First-principles data

compound & symmetry & method & density [g/cm³] & cohesive energy [eV/atom] \\
\hline
monoclinic Ag2BiInS4 & P2/c & r²SCAN & 6.52 & 3.17 \\